DFT results

Y-Zn-Pt compound Y2ZnPt3 (space group R-3m, #166) | HSE06 | atomic volume: 18.4 Å3/atom
tetragonal Fe2B (space group I4/mcm, #140) | HSE03 (remark: without LO-TO splitting) | highest phonon wavenumber at q = 0 (without LO–TO splitting): 569 cm-1
CuIn3N2S2 (space group P-4m2, #115) | PBEsol | atomic volume: 17.9 Å3/atom
CoGe (space group Pnma), -1% biaxial strain in the (010) plane | r2SCAN | atomic volume: 12.8 Å3/atom
Zn-Pt-Sn compound ZnPtSn (space group F-43m, #216) | PET-MAD-S 1.6 (machine-learned potential) | polycrystalline shear modulus in the Voigt-Reuss-Hill approximation: 12.60 GPa | E_VRH: 36.29 GPa | second-order elastic constant C11: 118.3 GPa | second-order elastic constant C12: 92.00 GPa | second-order elastic constant C44: 12.23 GPa | Poisson's ratio (Voigt–Reuss–Hill average): 0.440
AuAg2 (space group Immm) | PET-OMAD-S (machine-learned potential) | atomic volume: 16.7 Å3/atom
In5GaN6 (space group P2/m) | HSE06 | D_calc: 8.411 g/cm³ | mean nearest-neighbour distance: 2.252 Å | lattice parameter a: 5.605 Å | b lattice parameter: 3.235 Å | cell parameter along the c axis: 7.925 Å | β (conventional cell): 90.06 degrees
Pb4S3O5 (space group P1, #1) | r2SCAN | D_calc: 7.731 g/cm³ | mean nearest-neighbour distance: 2.221 Å | lattice parameter a: 5.285 Å | b lattice parameter: 5.791 Å | cell parameter along the c axis: 7.081 Å | mean O–neighbor distance (3 nearest neighbors): 2.264 Å
Nb-V-Al compound NbVAl6 (space group P4/mmm, #123) | PET-MAD-S 1.6 (machine-learned potential) | second-order elastic constant C44: 100.8 GPa | Poisson's ratio (Voigt–Reuss–Hill average): 0.182 | longitudinal sound speed in the polycrystalline material: 7.858 km/s | vt (polycrystal): 4.897 km/s | elastic-constant Debye temperature TD: 650.1 K
yttrium indium oxide (Y3InO) (space group Pm-3m, #221) | MACE-MPA-0 (machine-learned potential) | ΔHf: -1.50 eV atom⁻¹
indium aluminum telluride (InAlTe2) (space group I4/mcm, #140) | r2SCAN | vt (polycrystal): 1.536 km/s | elastic-constant Debye temperature TD: 158.9 K
rubidium platinum fluoride (Rb2PtF6) (space group Fm-3m, #225) | PET-MAD-S 1.6 (machine-learned potential) | atomic volume: 17.4 Å3/atom
CdI2-type SiS2 (space group P-3m1, #164), +1% uniaxial strain along [11-20] | HSE06+D3 | computed minimum direct energy gap: 2.889 eV | E(ε) − E(0): 1.121 meV atom⁻¹ | longitudinal stress in uniaxial tension (+) or compression (−): 1.968 GPa
Mo-Cr-Mn compound Mo2CrMn3 (space group R-3m, #166), +1% biaxial strain in the (0001) plane | MS-PBEl | DOS near EF (about ±0.2 eV): 1.304 states/eV per atom | E(ε) − E(0): 2.379 meV atom⁻¹ | avg. in-plane stress (+ = tension): 4.006 GPa
cesium barium magnesium sulfide (Cs2BaMg2S4) (space group C2/m, #12) | r2SCAN | electron effective mass m*: 0.35 m0
CuAgZnGeS4 (space group I-4, #82), +2.25% shear strain between [110] and [001] | PET-OMAD-S (machine-learned potential) (remark: without LO-TO splitting) | highest phonon wavenumber at q = 0 (without LO–TO splitting): 358 cm-1